First-principles data

Q: What does rev-vdW-DF2 give for HfZr2CN2 (P3m1)?
A: The density of states within about 0.4 eV of the Fermi energy is 0.298 states/eV per atom.

Q: What does PBE give for W2Mo2GeSi7 (Pm)?
A: The density of states within about 0.4 eV of the Fermi energy is 0.135 states/eV per atom.

Task: estimate the r2SCAN result for ZrTiSi4 (Amm2).
Answer: density of states within about 0.4 eV of the Fermi energy 0.250 states/eV per atom

Q: What does r2SCAN give for a neutral Au vacancy (next to 12 Au) in CrAu7 (Fm-3m) (32-atom cell)?
A: The density of states within about 0.4 eV of the Fermi energy is 0.300 states/eV per atom, the spin polarization near E_F is 4.86 %, the total spin magnetic moment of the cell is 17.99 Bohr magnetons and the largest local magnetic moment (spin contribution) is 3.910 Bohr magnetons.

Q: What does r2SCAN give for a sheet of Nb2TaMoS4Se4?
A: The density of states within about 0.4 eV of the Fermi energy is 0.538 states/eV per atom.

Task: estimate the rSCAN result for a neutral iridium-on-silicon antisite defect (Ir_Si) (5-fold site) in LaIrSi3 (I4mm) (calculated in a cell of 25 atoms).
Answer: density of states within about 0.4 eV of the Fermi energy 0.327 states/eV per atom

Q: What does LDA give for a neutral copper monovacancy (V_Cu) in AgCuNiAl (F-43m) (calculated in a cell of 32 atoms)?
A: The density of states within about 0.4 eV of the Fermi energy is 0.433 states/eV per atom.

Q: What does LDA give for HfZrMo2S8 (Pm) (remark: doubtful)?
A: The density of states within about 0.4 eV of the Fermi energy is 0.191 states/eV per atom.

Q: What does WC give for Mo5B6 (Cmmm)?
A: The density of states within about 0.4 eV of the Fermi energy is 0.406 states/eV per atom.

Task: estimate the r2SCAN result for a manganese substitutional on cobalt (Mn_Co) in Fe3Co (P4/mmm) (with 25% manganese).
Answer: density of states within about 0.4 eV of the Fermi energy 0.615 states/eV per atom, spin polarization near E_F -26.29 %, total spin magnetic moment of the cell 39.09 Bohr magnetons and largest local magnetic moment (spin contribution) 2.774 Bohr magnetons

Q: What does PBEsol give for rutile VO2 (P42/mnm)?
A: The density of states within about 0.4 eV of the Fermi energy is 0.537 states/eV per atom, the spin polarization near E_F is 71.34 % and the largest local magnetic moment (spin contribution) is 1.016 Bohr magnetons.

Q: What does PBE give for Se substituting for B in AlB2-type HfB2 (P6/mmm) (1 in 16)?
A: The density of states within about 0.4 eV of the Fermi energy is 0.243 states/eV per atom.